Within DFT-PBE, S3 Se1 Sn2 (space group Ima2, No. 46) (+1% biaxial (001) strain at constant perpendicular cell length) is found to have a calculated minimum direct energy gap of 0.820 eV.
SiCN2H5BrCl2 (space group Pmm2, No. 25) was studied in HSE06@PBE, where its calculated minimum direct energy gap equals 1.915 eV.
Within DFT-PBEsol, Pb4SSe2Te (space group Cm) (+1.5% biaxial strain in the (100) plane) is found to have a calculated minimum direct energy gap of 0.354 eV.
ScGe2SbTe5 (space group P3m1) was studied in RPBE, where its calculated minimum direct energy gap equals 0.393 eV.